First-principles data

Crystal	Space group	Functional	Result
NbZn2Ga	P4/mmm	r2SCAN	nearest neighbours (Nb–Ga) 2.74 Å; nearest neighbours (Zn–Zn) 2.74 Å
Li2ZnSi (lithium zinc silicide)	P63/mmc	r2SCAN	nearest neighbours (Zn–Si) 2.42 Å; nearest neighbours (Li–Li) 2.73 Å
C16H13IOSe	P-1	r2SCAN+rVV10	nearest neighbours (C–H) 1.08 Å; nearest neighbours (C–C) 1.34 Å; nearest neighbours (C–O) 1.37 Å; nearest neighbours (C–Se) 1.92 Å; nearest neighbours (C–I) 2.08 Å
strontium monofluorophosphate	P21/c	r2SCAN	nearest neighbours (P–O) 1.51 Å; nearest neighbours (P–F) 1.61 Å; nearest neighbours (Sr–O) 2.52 Å
KYCuSe3 (potassium yttrium copper selenide)	P21/m	r2SCAN+rVV10	nearest neighbours (Cu–Se) 2.41 Å; nearest neighbours (Y–Se) 2.83 Å; nearest neighbours (K–Se) 3.27 Å
PdGeTe3	C2/m	r2SCAN+rVV10	nearest neighbours (Ge–Te) 2.59 Å; nearest neighbours (Pd–Te) 2.62 Å
URhPO	P4/nmm	r2SCAN	nearest neighbours (U–O) 2.33 Å; nearest neighbours (Rh–P) 2.36 Å
Na2ScPuTe4 (sodium scandium plutonium telluride)	P2/m	r2SCAN+rVV10	nearest neighbours (Sc–Te) 2.97 Å; nearest neighbours (Pu–Te) 3.11 Å; nearest neighbours (Na–Te) 3.15 Å